Simulation summary

Q: What does PBEsol give for In2GaAlO6 (space group #187) ((11-20)-plane biaxial strain: +1%) (remark: doubtful)?
A: The hole effective mass mh* harmonically averaged over directions is 1.827 m0.

Q: What does PBEsol give for monoclinic sodium carbonate ((001)-plane biaxial strain: +3%)?
A: The calculated energy band gap is 3.87 eV.

Task: estimate the SCAN result for Ga3AlSb4 (space group #1) (Cm configuration, 42% heteroatomic pairs).
Answer: calculated energy band gap 0.29 eV

Q: What does PBEsol give for B20 MnSi (space group P213) (-1.6% biaxial strain in the (001) plane)?
A: The mean density of states in a window of roughly ±0.2 eV centred on EF is 0.725 states/eV per atom, the spin polarization near EF is -27.72 %, the max. atomic spin moment ms is 0.869 μ_B and the avg. in-plane stress (+ = tension) is -7.820 GPa.
Experimentally, unstrained MnSi (cubic B20, P213) has an ordered moment of 0.4 μB (for Mn, helimagnetic ordered state).

Q: What does PET-OMat-S (machine-learned potential) give for Ce2TeS (space group #123)?
A: The lowest optical phonon frequency at Γ (imaginary shown as negative) is 55.99 1/cm.

Q: What does PBEsol give for PbGeSb2TeSe4 (space group #8)?
A: The calculated energy band gap is 0.19 eV.

Task: estimate the r2SCAN result for VTa2C3 (space group #164).
Answer: mean density of states in a window of roughly ±0.2 eV centred on EF 0.398 states/eV per atom

Q: What does SevenNet-0 (machine-learned potential) give for MnRhNiSn (space group #216) (external pressure of 5 GPa)?
A: The V/N is 14.4 Å3/atom.

Task: estimate the PET-MAD-S 1.6 (machine-learned potential) result for BaCdBiF (space group #129) (remark: without LO-TO splitting).
Answer: top zone-centre optical mode 213 1/cm

Task: estimate the r2SCAN result for Ge3Si (space group #156) ((0001)-plane biaxial strain: -0.75%) (remark: without LO-TO splitting).
Answer: top zone-centre optical mode 409 1/cm

Q: What does PBEsol give for Ba2ZrTiO6 (space group P4/mmm) (+0.5% biaxial strain in the (100) plane)?
A: The strain energy Es is 0.645 meV atom⁻¹ and the avg. in-plane stress (+ = tension) is 1.736 GPa.

Task: estimate the CHGNet 0.3.0 (machine-learned potential) result for Zr2Nb3C2N3 (space group R3m).
Answer: V/N 11.7 Å3/atom

Task: estimate the PBEsol result for a two-dimensional crystal of MoTe2 (molybdenum ditelluride) (in-plane uniaxial ε = +1.5%, ⊥ shortest lattice translation, other dimensions kept constant) (remark: doubtful).
Answer: mean density of states in a window of roughly ±0.2 eV centred on EF 0.245 states/eV per atom

Task: estimate the MACE-MPA-0 (machine-learned potential) result for Bi2IrCoO6 (space group P4mm) (remark: doubtful: it relaxed to a cell whose proportions differ from the given one's by over 8%).
Answer: lowest optical phonon frequency at Γ (imaginary shown as negative) -114.4 1/cm

Task: estimate the PBEsol result for RuCoSi2 (space group #123) ((001)-plane biaxial strain: +1.5%).
Answer: lattice strain perpendicular to the (001) planes -0.931 %

Task: estimate the r2SCAN result for AgCu5Sn2 (space group #25) ((001)-plane biaxial strain: -1.6%).
Answer: lattice parameter a 4.260 Å, density 9.312 g/cm3, average nearest-neighbor distance ⟨dNN⟩ 2.637 Å and lattice strain perpendicular to the (001) planes 2.342 %

Task: estimate the HSE06 result for thortveitite-type Cd2As2O7 (space group C2/m).
Answer: calculated energy band gap 3.59 eV

Q: What does PBE+U give for Pb3CoTa2O9 (space group #35)?
A: The net magnetic moment μ is 0.20 μ_B/atom.

Task: estimate the LDA result for K2TaNbO6 (space group #38).
Answer: me* 0.43 m0

Task: estimate the GFN1-xTB (tight binding) result for Ti4NbN5 (space group #166) (-1.5% strain applied along the [0001] axis).
Answer: V/N 8.5 Å3/atom

Task: estimate the PBE result for δ-MoN (space group P63mc) (-1.5% biaxial strain in the (0001) plane, other dimensions held).
Answer: calculated energy band gap 0.00 eV
Measurements on unstrained MoN (hexagonal, ordered, P63mc) find a band gap of 0 eV (a metal, no gap).

Q: What does SCAN give for HfZr2TiS8 (space group #25)?
A: The calculated energy band gap is 0.00 eV.

Q: What does r2SCAN give for LuSc4N5 (space group #87) (remark: without LO-TO splitting)?
A: The top zone-centre optical mode is 577 1/cm.

Task: estimate the LDA result for Sr3Ru2SnO9 (space group P4/mmm) (+2% biaxial strain in the (110) plane).
Answer: mean density of states in a window of roughly ±0.4 eV centred on EF 0.423 states/eV per atom, spin polarization near EF -5.52 % and max. atomic spin moment ms 1.286 μ_B

Task: estimate the MS2 result for a two-dimensional crystal of In3GaSe3S (remark: doubtful).
Answer: hole effective mass mh* harmonically averaged over directions 6.428 m0

Q: What does revPBE give for Ga2Al2N3P (space group #8) (remark: doubtful: it includes the strain energy of another functional's geometry)?
A: The enthalpy of formation is -0.59 eV/atom.

Task: estimate the AM05 result for Fe3PtB2 (space group Fmm2).
Answer: net magnetic moment μ 1.02 μ_B/atom

Q: What does SCAN give for WMoTe4 (space group #187) ((0001)-plane biaxial strain: +1%)?
A: The me* is 0.48 m0.

Task: estimate the LDA result for PbTiO3 (space group P4mm) (+3.6% biaxial strain in the (100) plane, other dimensions held).
Answer: strain energy Es 22.17 meV atom⁻¹ and avg. in-plane stress (+ = tension) 7.661 GPa

Q: What does PBE+D3(BJ) give for GaSbTe3 (space group #160)?
A: The density is 6.672 g/cm3, the average nearest-neighbor distance ⟨dNN⟩ is 2.901 Å, the lattice parameter a is 4.125 Å and the average distance from the Ga site to its 6 nearest neighbors is 2.884 Å.

Task: estimate the rVV10 result for Si7C9 (space group #25) (external pressure of 1.5 GPa).
Answer: V/N 13.4 Å3/atom

Q: What does SCAN give for AlInN2 (space group #115)?
A: The V/N is 12.7 Å3/atom.